Simulation summary

According to AM05, Zn5Cu (Cmmm) has a calculated band gap of 0.00 eV.

At the PBE0 level, Zn7HgSe7Te (P3m1) (-2% uniaxial strain along [0001]) shows a calculated band gap of 1.93 eV.

According to HSE06 hybrid DFT, GaNiKF6 (P312) (ferromagnetic alignment) has a calculated band gap of 6.60 eV.

According to DFT-LDA, TiGaCl6 (R-3) has a calculated band gap of 0.00 eV.

At the HSE06 hybrid DFT level, LaNiNb2O7Cl (P4/mmm) shows a calculated band gap of 2.94 eV.

At the HSE12s level, Ga2In (I4/mmm) shows a calculated band gap of 0.00 eV.

At the HSE06 hybrid DFT level, PdPt3Si4 (Cm) shows a calculated band gap of 0.00 eV.

According to r2SCAN meta-GGA, MoTiZr2N4 (P2/m) ((100) biaxial strain, ε_∥ = +3%, ε_⊥ = 0) has a calculated band gap of 0.00 eV.

At the HSE06 hybrid DFT level, 4H-ZnS ((11-20) biaxial strain, ε_∥ = +1%, ε_⊥ = 0) shows a calculated band gap of 3.24 eV. As measured, unstrained ZnS (4H, P63mc) has a band gap of 3.85 eV.

At the HSE06 hybrid DFT level, RuLiSi2O6 (R3) shows a calculated band gap of 2.12 eV.

According to r2SCAN meta-GGA, Al4In2AsPSb4 (Cm) (+3.38% [001]/[010] shear strain) has a calculated band gap of 0.00 eV.

At the r2SCAN meta-GGA level, θ-Al2O3 (C2/m) (uniaxial strain ε = +1.2% along [100]) shows a calculated band gap of 5.53 eV. In experiments on unstrained Al2O3 (θ, C2/m), the band gap is 7.4 eV.

According to DFT-LDA, GeHfS2Te2 (P-3m1) has a calculated band gap of 0.00 eV.

At the rVV10 level, In2AsP (P4/mmm) (+0.75% [001]/[110] shear strain) shows a calculated band gap of 0.00 eV.

At the DFT (PBEsol) level, CdMnSe2 (R3m) (remark: not the ground state; doubtful: the gap is so narrow that the bands may be crossed or inverted) shows a calculated band gap of 0.04 eV.

According to HSE06@PBE, SiO2 (C2) has a calculated band gap of 7.49 eV. In the lab, SiO2 (phase not stated) shows a band gap of 9.0 eV (indirect).

At the r2SCAN meta-GGA level, Pd8Hf (I4/mmm) shows a calculated band gap of 0.00 eV.

According to sX-LDA, CuIn3O (P4/mbm) has a calculated band gap of 0.00 eV.

According to HSE06 hybrid DFT, LT-PtTiGe has a calculated band gap of 1.64 eV.

At the DFT-LDA level, C20H18 (C2) ((001) biaxial strain, ε_∥ = +3.6%, ε_⊥ = 0) shows a calculated band gap of 3.05 eV.

According to HSE06 hybrid DFT, Cd2InFe3 (P4/mmm) has a calculated band gap of 0.00 eV.

At the HSE06 hybrid DFT level, Sc6SeTe8 (P3m1) (biaxially strained by +2% in the (0001) plane) shows a calculated band gap of 1.21 eV.

According to HSE06 hybrid DFT, alpha-Hg2MoO4 (C2/c) has a calculated band gap of 2.59 eV.

According to SOGGA11, Pu2O3 (P-3m1) (uniaxial strain ε = +1.2% along [11-20]) (remark: doubtful) has a calculated band gap of 0.00 eV.

According to r2SCAN+D3(BJ), C6H14AgN4O12 (P-1) (biaxially strained by +1% in the (001) plane) has a calculated band gap of 0.00 eV.

At the DFT-LDA level, PtHf3S4Te4 (P2/m) (biaxially strained by +3% in the (100) plane) shows a calculated band gap of 0.00 eV.

At the HSE06 hybrid DFT level, orthorhombic CrB (+4.5% [001]/[010] shear strain) shows a calculated band gap of 0.00 eV. Experiment gives unstrained CrB (orthorhombic, Bf type, Cmcm) a band gap of 0 eV (metallic, no gap).

According to WC, ZnSnCl6 (R-3) (+3% biaxial strain in the (0001) plane, other dimensions held) has a calculated band gap of 1.69 eV.

At the MN12-SX level, BaBiO3 (Pm-3m) shows a calculated band gap of 0.00 eV.

According to HSE06 hybrid DFT, UPtSn (P-62m) (+0.5% uniaxial strain along [1-100]) has a calculated band gap of 0.00 eV.

At the r2SCAN meta-GGA level, Ca2ScBa3O9 (P-3m1) shows a calculated band gap of 0.00 eV.

At the MVS level, SnPdGd (P-62m) (with the lattice vectors of GdPdAl) shows a calculated band gap of 0.00 eV.